DFT results

Compound & System & Theory & Remark & Result \\
\hline
TiN(111), with a full layer of O in the places of the next N, and H on one O in three & reaction O-H* + MoCl5 → O-MoCl4* + HCl at a full inhibitor layer of trimethoxy(propyl)silane (bound by Si(nPr)(OMe)3 + H* → SiC5H13O2* + CH4O; 1.8 per nm²), 1.62 nm² cell, gas at 10 Pa & transition-state theory on r2SCAN+rVV10 & not checked against measurements; each molecule is taken to wait as the bound ion; from a constrained structure, not a true saddle; the adsorbed precursor is ionized, so this holds only at about one per cell; with estimated vibrations & log₁₀ of the net reaction rate per surface site (s⁻¹) at 250 °C, side reactions ignored 4.0; log₁₀ of the net reaction rate per surface site (s⁻¹) at 400 °C, side reactions ignored 4.1; log₁₀ of the net reaction rate per surface site (s⁻¹) at 550 °C, side reactions ignored 4.0 \\
amorphous SiO2 with 4.1×10¹⁴ OH/cm² & reaction O-[C5H15N2Si]* + Ru(EtCp)2 → O-Ru(EtCp)* + [C5H15N2Si]EtCp (Ru(EtCp)2 = bis(ethylcyclopentadienyl)ruthenium) at a full inhibitor layer of tris(dimethylamino)(methyl)silane (bound by SiMe(NMe2)3 + H* → SiC5H15N2* + C2H7N; 1.4 per nm²), less one molecule per cell,, 1.45 nm² cell, gas at 10 Pa & transition-state theory on r2SCAN+rVV10 & not checked against measurements; from a constrained structure, not a true saddle; one patch of a glass that a learned potential made; the final products' energy is unknown; the slab has a lower form; with estimated vibrations & log₁₀ of the net reaction rate per surface site (s⁻¹) at 150 °C, side reactions ignored -50.2; log₁₀ of the net reaction rate per surface site (s⁻¹) at 250 °C, side reactions ignored -40.9; log₁₀ of the net reaction rate per surface site (s⁻¹) at 350 °C, side reactions ignored -34.6 \\
bare Ru(0001) & reaction [C4H7O]* + Ru(tmm)(CO)3 → [C4H7O]Ru(tmm)(CO)2* + CO (Ru(tmm)(CO)3 = tricarbonyl(trimethylenemethane)ruthenium) at a full inhibitor layer of butanal (bound by butanal → C4H7O* + ½ H2; 3.8 per nm²), less one molecule per cell,, 1.57 nm² cell, gas at 10 Pa & transition-state theory on r2SCAN+rVV10 & not checked against measurements; from a constrained structure, not a true saddle; the separated products may be too high; with estimated vibrations & log₁₀ of the net reaction rate per surface site (s⁻¹) at 150 °C, side reactions ignored 3.9; log₁₀ of the net reaction rate per surface site (s⁻¹) at 250 °C, side reactions ignored 3.4; log₁₀ of the net reaction rate per surface site (s⁻¹) at 350 °C, side reactions ignored 3.0 \\
amorphous Al2O3 with 7.2 OH per nm² & reaction O-H* + AlMe2(OiPr) → O-AlMe2* + iPrOH (AlMe2(OiPr) = isopropoxodimethylaluminium), 1.11 nm² cell, gas at 10 Pa & transition-state theory on HSE06-D3(BJ)//r2SCAN+rVV10 & r2SCAN+rVV10 missed its lab check on sticking probabilities; an unconfirmed saddle; includes a surface proton's move; one patch of a glass that a learned potential made; the slab has a lower form; with estimated vibrations & log₁₀ of the net reaction rate per surface site (s⁻¹) at 150 °C, side reactions ignored 4.4; log₁₀ of the net reaction rate per surface site (s⁻¹) at 250 °C, side reactions ignored 4.3; log₁₀ of the net reaction rate per surface site (s⁻¹) at 350 °C, side reactions ignored 4.3; log₁₀ of the net reaction rate per surface site (s⁻¹) at 450 °C, side reactions ignored 4.3 \\
amorphous Ta2O5 with 4.7 OH per nm², carrying the product of O-H* + Ru(dmbd)(CO)3 → O-Ru(CO)3(dmbd·H)* & reaction Ru(CO)3(dmbd·H)* + H2 → RuH(CO)3(dmbd·H)* + H* (with that H on an atom that held the fragment), 1.27 nm² cell, gas at 10 Pa & transition-state theory on ωB97M-V//r2SCAN+rVV10 & not checked against measurements; a by-product's leaving isn't counted; a product has no bond to the surface, and might desorb; one patch of a glass that a learned potential made; other bonds change too; the precursor's own reaction is doubtful; the product can fall back, so it assumes a further step that takes 1 s; the saddle may be that of another motion; the slab has a lower form; with estimated vibrations & log₁₀ of the net reaction rate per surface site (s⁻¹) at 150 °C, side reactions ignored -9.9; log₁₀ of the net reaction rate per surface site (s⁻¹) at 250 °C, side reactions ignored -10.1; log₁₀ of the net reaction rate per surface site (s⁻¹) at 350 °C, side reactions ignored -10.3; log₁₀ of the net reaction rate per surface site (s⁻¹) at 450 °C, side reactions ignored -10.4 \\
a-Si3N4 with 4.3 NH2/nm² and 4.3 NH/nm² & reaction [CH3O3S]* + MoO2Cl2 → Cl* + [CH3O3S]MoO2Cl at a full inhibitor layer of methanesulfonic acid (bound by MeSO3H + NH2* → CH3SO3* + NH3; 3.4 per nm²), less one molecule per cell,, 1.16 nm² cell, gas at 10 Pa & transition-state theory on ωB97M-V//r2SCAN+rVV10 & not checked against measurements; its edge-sharing tetrahedra may be unusually reactive; one patch of a glass that a learned potential made; the slab has a lower form; with estimated vibrations & log₁₀ of the net reaction rate per surface site (s⁻¹) at 250 °C, side reactions ignored -13.3; log₁₀ of the net reaction rate per surface site (s⁻¹) at 400 °C, side reactions ignored -10.6; log₁₀ of the net reaction rate per surface site (s⁻¹) at 550 °C, side reactions ignored -8.8 \\
bare (110) face of tungsten & reaction [C5HF6O2]* + Mo(CO)6 → [C5HF6O2]Mo(CO)5* + CO at a full inhibitor layer of hexafluoroacetylacetone (enol) (bound by Hhfac → C5HO2F6* + ½ H2; 2.0 per nm²), 1.48 nm² cell, gas at 10 Pa & transition-state theory on r2SCAN+rVV10 & not checked against measurements; from a constrained structure, not a true saddle; other bonds change too; the top may be a constrained point on the way into the layer; with estimated vibrations & log₁₀ of the net reaction rate per surface site (s⁻¹) at 150 °C, side reactions ignored -2.2; log₁₀ of the net reaction rate per surface site (s⁻¹) at 250 °C, side reactions ignored -2.2; log₁₀ of the net reaction rate per surface site (s⁻¹) at 350 °C, side reactions ignored -2.2 \\
bare (110) face of molybdenum & reaction Mo(CO)6 → Mo(CO)5* + CO* at a full inhibitor layer of trimethoxy(phenyl)silane (bound by SiPh(OMe)3 → SiC9H13O3* + ½ H2; 1.3 per nm²), less one molecule per cell,, 1.54 nm² cell, gas at 10 Pa & transition-state theory on optB88-vdW//r2SCAN+rVV10 & not checked against measurements; from a constrained structure, not a true saddle; with estimated vibrations & log₁₀ of the net reaction rate per surface site (s⁻¹) at 150 °C, side reactions ignored 4.2; log₁₀ of the net reaction rate per surface site (s⁻¹) at 250 °C, side reactions ignored 4.2; log₁₀ of the net reaction rate per surface site (s⁻¹) at 350 °C, side reactions ignored 4.1 \\
Si(100)-(2×1), with one H on each dimer atom & reaction MoOF4 → MoOF3* + F* (opening one of the surface's Si-Si bonds), 1.18 nm² cell, gas at 10 Pa & transition-state theory on r2SCAN+rVV10 & this method missed its lab check on sticking probabilities; a lower path may exist; a spin crossing wasn't calculated; a structure isn't fully relaxed; an electron probably moves on adsorption; the product can fall back, so it assumes a further step that takes 1 s; with estimated vibrations & log₁₀ of the net reaction rate per surface site (s⁻¹) at 150 °C, side reactions ignored -8.7; log₁₀ of the net reaction rate per surface site (s⁻¹) at 250 °C, side reactions ignored -9.1; log₁₀ of the net reaction rate per surface site (s⁻¹) at 350 °C, side reactions ignored -9.6; log₁₀ of the net reaction rate per surface site (s⁻¹) at 450 °C, side reactions ignored -10.1 \\
amorphous HfO2 with 6.7 OH per nm² & reaction O-H* + Hf(NEtMe)4 → O-Hf(NEtMe)3* + HNEtMe (Hf(NEtMe)4 = tetrakis(ethylmethylamido)hafnium) at a full inhibitor layer of (dimethylamino)trimethylsilane (bound by SiMe3(NMe2) + H* → SiC3H9* + C2H7N; 2.5 per nm²), 1.19 nm² cell, gas at 10 Pa & transition-state theory on HSE06-D3(BJ)//r2SCAN+rVV10 & not checked against measurements; a surface atom is drawn up, over an unknown barrier; from a constrained structure, not a true saddle; one patch of a glass that a learned potential made; other bonds change too; the top may be a constrained point on the way into the layer; with estimated vibrations & log₁₀ of the net reaction rate per surface site (s⁻¹) at 150 °C, side reactions ignored -14.6; log₁₀ of the net reaction rate per surface site (s⁻¹) at 250 °C, side reactions ignored -13.2; log₁₀ of the net reaction rate per surface site (s⁻¹) at 350 °C, side reactions ignored -12.2 \\
native copper oxide modeled as Cu2O(100) with 5.6 bridging OH nm⁻² & reaction O-H* + HfCl4 → O-HfCl3* + HCl at a full inhibitor layer of acetic acid (bound by AcOH + OH* → C2H3O2* + H2O; 5.6 per nm²), less one molecule per cell,, 1.43 nm² cell, gas at 10 Pa & transition-state theory on rev-vdW-DF2//r2SCAN+rVV10 & not checked against measurements; an unconfirmed saddle; with estimated vibrations & log₁₀ of the net reaction rate per surface site (s⁻¹) at 150 °C, side reactions ignored -2.3; log₁₀ of the net reaction rate per surface site (s⁻¹) at 250 °C, side reactions ignored 0.3; log₁₀ of the net reaction rate per surface site (s⁻¹) at 350 °C, side reactions ignored 0.4 \\
m-ZrO2(-111) hydroxylated with 4.5 bridging OH nm⁻² & reaction O-H* + Ru(EtCp)2 → O-Ru(EtCp)* + EtCpH (Ru(EtCp)2 = bis(ethylcyclopentadienyl)ruthenium) at a full inhibitor layer of acetylacetone (enol) (bound by Hacac + OH* → C5H7O2* + H2O; 3.0 per nm²), 1.33 nm² cell, gas at 10 Pa & transition-state theory on rev-vdW-DF2//r2SCAN+rVV10 & not checked against measurements; from a constrained structure, not a true saddle; the final products' energy is unknown; with estimated vibrations & log₁₀ of the net reaction rate per surface site (s⁻¹) at 150 °C, side reactions ignored -61.1; log₁₀ of the net reaction rate per surface site (s⁻¹) at 250 °C, side reactions ignored -49.8; log₁₀ of the net reaction rate per surface site (s⁻¹) at 350 °C, side reactions ignored -42.1 \\
Mo(CO)5* on a-TiO2 (4.1 OH/nm², formed via Mo(CO)6 → Mo(CO)5* + CO) & reaction Mo(CO)5* + H2 → Mo(CO)4(H2)* + CO, 1.46 nm² cell, gas at 10 Pa & transition-state theory on HSE06-D3(BJ)//r2SCAN+rVV10 & not checked against measurements; one patch of a glass that a learned potential made; the ligand could probably leave far faster unaided & log₁₀ of the net reaction rate per surface site (s⁻¹) at 150 °C, side reactions ignored -6.0; log₁₀ of the net reaction rate per surface site (s⁻¹) at 250 °C, side reactions ignored -3.6; log₁₀ of the net reaction rate per surface site (s⁻¹) at 350 °C, side reactions ignored -2.0; log₁₀ of the net reaction rate per surface site (s⁻¹) at 450 °C, side reactions ignored -0.8 \\
adsorbate-free Si0.5Ge0.5(100) with p(2×2) dimer buckling & reaction Si2H6 → SiH2(SiH3)* + H*, 1.22 nm² cell, gas at 10 Pa & transition-state theory on HSE06-D3(BJ)//r2SCAN+rVV10 & r2SCAN+rVV10 missed its lab check on sticking probabilities; a lower path may exist; one random arrangement of the alloy; the product can fall back, so it assumes a further step that takes 1 s & log₁₀ of the net reaction rate per surface site (s⁻¹) at 150 °C, side reactions ignored 4.5; log₁₀ of the net reaction rate per surface site (s⁻¹) at 250 °C, side reactions ignored 4.1; log₁₀ of the net reaction rate per surface site (s⁻¹) at 350 °C, side reactions ignored 3.2; log₁₀ of the net reaction rate per surface site (s⁻¹) at 450 °C, side reactions ignored 1.3 \\
amorphous MoO3 with 4.1 OH per nm² (a model of molybdenum's native oxide), carrying the product of O-H* + MoO2Cl2 → O-MoO2Cl* + HCl & reaction MoO2Cl* + H2 → (MoO2Cl·H2)* (with its H-H bond parted), 1.46 nm² cell, gas at 10 Pa & transition-state theory on HSE06-D3(BJ)//r2SCAN+rVV10 & not checked against measurements; a structure isn't fully relaxed; one patch of a glass that a learned potential made; the path was followed in a higher electronic state; the precursor's own reaction is doubtful; with estimated vibrations & log₁₀ of the net reaction rate per surface site (s⁻¹) at 150 °C, side reactions ignored -17.8; log₁₀ of the net reaction rate per surface site (s⁻¹) at 250 °C, side reactions ignored -14.0; log₁₀ of the net reaction rate per surface site (s⁻¹) at 350 °C, side reactions ignored -11.3; log₁₀ of the net reaction rate per surface site (s⁻¹) at 450 °C, side reactions ignored -9.4 \\
bare Cu(111) & reaction Ru(dmbd)(CO)3 → Ru(dmbd)(CO)2* + CO* (Ru(dmbd)(CO)3 = tricarbonyl(2,3-dimethylbutadiene)ruthenium) at a full inhibitor layer of acetic acid (bound by AcOH → C2H3O2* + ½ H2; 6.7 per nm²), 1.48 nm² cell, gas at 10 Pa & transition-state theory on r2SCAN+rVV10 & not checked against measurements; a higher saddle may lie on the way; a product has no bond to the surface, and might desorb; a surface atom is drawn up, over an unknown barrier; from a constrained structure, not a true saddle; the product can fall back, so it assumes a further step that takes 1 s; with estimated vibrations & log₁₀ of the net reaction rate per surface site (s⁻¹) at 150 °C, side reactions ignored -37.1; log₁₀ of the net reaction rate per surface site (s⁻¹) at 250 °C, side reactions ignored -33.2; log₁₀ of the net reaction rate per surface site (s⁻¹) at 350 °C, side reactions ignored -30.5 \\
clean (001) surface of C54-type TiSi2 & reaction [C4H7O]* + Ru(tmm)(CO)3 → [C4H7O]Ru(tmm)(CO)2* + CO (Ru(tmm)(CO)3 = tricarbonyl(trimethylenemethane)ruthenium) at a full inhibitor layer of butanal (bound by butanal → C4H7O* + H*; 3.8 per nm²), less one molecule per cell,, 1.57 nm² cell, gas at 10 Pa & transition-state theory on rev-vdW-DF2//r2SCAN+rVV10 & not checked against measurements; a spectator ligand has slipped on or left its metal; the slab has a lower form; with estimated vibrations & log₁₀ of the net reaction rate per surface site (s⁻¹) at 150 °C, side reactions ignored -16.4; log₁₀ of the net reaction rate per surface site (s⁻¹) at 250 °C, side reactions ignored -13.6; log₁₀ of the net reaction rate per surface site (s⁻¹) at 350 °C, side reactions ignored -11.7 \\